compound; space group; system; method; remark; result
AlGa2In2N5; Cm, monoclinic; C on the N site (next to 2 Ga and 2 In), 1 in 25; DFT-PBEsol; -; substitution energy 3.40 eV
Sr5MgIn4; P4/mmm; -; DFT-PBEsol; without LO-TO splitting; maximum zone-center phonon frequency (no LO-TO splitting) 160 1/cm
Bi3Pt2Te; P-3, trigonal; P on the Te site, 1 in 6; DFT-PBEsol; doubtful; density of states within about 0.4 eV of the Fermi energy 0.492 states/eV per atom
As7Ga3In4; P1, triclinic; neutral Ga vacancy (site 3 of 3), 28-atom cell; DFT-r2SCAN; -; "mean outward displacement of first-shell atoms from the defect site -0.164 Å; largest displacement magnitude among host-lattice atoms 0.338 Å"